Computed values

r²SCAN+rVV10 predicts that TlScO<sub>2</sub> (thallium scandium oxide) (space group R-3m) (nonmagnetic calculation) has a shear modulus of 51 GPa and a Young's modulus (Y) of 133 GPa.